Simulation summary

MnFe$_2$Co$_3$ (P4/mmm) (-2.4% biaxial strain in the (110) plane) was studied in TM, where its density of electronic states g(E) within roughly 0.2 eV on either side of the Fermi level equals 0.334 states/eV per atom, its spin polarization ratio near the Fermi energy equals 29.56 % and its largest atomic spin magnetic moment equals 3.134 μ_B.

Within HSE12s, SrZn$_2$SnSi (I4mm) is found to have a density of electronic states g(E) within roughly 0.2 eV on either side of the Fermi level of 0.190 states/eV per atom.

Zn$_2$PtAg (P4/mmm) was studied in SCAN+rVV10, where its density of electronic states g(E) within roughly 0.2 eV on either side of the Fermi level equals 0.253 states/eV per atom.

Within HSE06, ordered ScTe$_{0.5}$S$_{0.5}$ (R3m) (-1% biaxial strain in the (11-20) plane) (remark: doubtful: the average over energy may be far from the value at the Fermi level itself, and can even change the other way) is found to have a density of electronic states g(E) within roughly 0.2 eV on either side of the Fermi level of 0.150 states/eV per atom.

Mg$_4$Zn$_2$In (R$\bar{3}$m) was studied in BEEF-vdW, where its density of electronic states g(E) within roughly 0.2 eV on either side of the Fermi level equals 0.400 states/eV per atom.

Within PBEsol, Pt$_3$Zn (Cmmm) is found to have a density of electronic states g(E) within roughly 0.2 eV on either side of the Fermi level of 0.682 states/eV per atom, a mean Fermi speed of 5.308 10⁵ m/s, an isotropically averaged Drude plasma energy of 7.103 eV and a ρ$_{0λ}$ averaged over transport directions of 6.502 10⁻¹⁶ Ω m².

Within r²SCAN+D3(BJ), Ga$_2$SbN$_2$As (P3m1) is found to have a density of electronic states g(E) within roughly 0.2 eV on either side of the Fermi level of 0.135 states/eV per atom.

NbPt2 (Immm) was studied in SOGGA11, where its density of electronic states g(E) within roughly 0.2 eV on either side of the Fermi level equals 0.539 states/eV per atom and its mean Fermi speed equals 6.270 10⁵ m/s.

Within PBEsol, Na$_2$Zn$_2$GeSn (P$\bar{6}$m2) (remark: doubtful) is found to have a density of electronic states g(E) within roughly 0.2 eV on either side of the Fermi level of 0.339 states/eV per atom.

Within rSCAN, PdAl$_2$ (Fm$\bar{3}$m) is found to have a density of electronic states g(E) within roughly 0.2 eV on either side of the Fermi level of 0.371 states/eV per atom and a mean Fermi speed of 10.98 10⁵ m/s.

Within r²SCAN, LaAuAs (P6$_3$/mmc) is found to have a density of electronic states g(E) within roughly 0.2 eV on either side of the Fermi level of 0.783 states/eV per atom.

orthorhombic OsB2 (Pmmn) (+1% biaxial strain in the (001) plane) was studied in rev-vdW-DF2, where its density of electronic states g(E) within roughly 0.2 eV on either side of the Fermi level equals 0.210 states/eV per atom.